La₇GaTi₈Sb₈O₄₈ (P312)
functional: DFT (PBEsol)
V/N: 13 A^3/atom